DFT results

We ran PBE on HfSeTe (C2/m) (-1.5% axial strain in the [010] direction) and found that its total density of states (TDOS) at EF is 0.162 states/eV per atom.

We ran PET-OMat-S (machine-learned potential) on NbTaC2 (P4/mmm) (+0.75% axial strain in the [110] direction) and found that its E_strained − E_unstrained is 1.086 meV atom⁻¹ and its σ (uniaxial, tension positive) is 4.032 GPa.

We ran PET-OMAD-S (machine-learned potential) on wurtzite SiGe (uniaxially strained by +2.4% along [11-20], zero transverse strain) and found that its lowest zone-center optical phonon frequency (negative if imaginary) is 69.49 cm-1.

When AlSb (F-43m) is calculated with PBEsol, the static εr is 13.2. Experimentally, it has a static permittivity of 11 (300 K).

We ran PBE on Pb2HfTiO6 (Pmm2) and found that its mass per unit volume is 8.785 g cm⁻³, its mean NN distance is 2.054 Å, its unit-cell parameter a is 4.054 Å, its lattice parameter b is 8.011 Å, its cell length c is 4.288 Å and its mean distance between the hafnium site and the 5 closest atoms is 2.058 Å.

We ran HSE06@PBE on Al7InN8 (P4/mmm) (under biaxial strain of +3% in the (001) plane, other dimensions fixed) and found that its computed minimum vertical band gap is 4.143 eV.

When CuK5Sb2 (R-3m) (under biaxial strain of +2.4% in the (0001) plane, other dimensions fixed) is calculated with PET-OMat-S (machine-learned potential), the E_strained − E_unstrained is 5.288 meV atom⁻¹ and the avg. in-plane stress (+ = tension) is 0.902 GPa.

We ran r2SCAN on Ba2LaSbO6 (Fm-3m) and found that its energy relative to the R-3 phase is 9.46 meV atom⁻¹.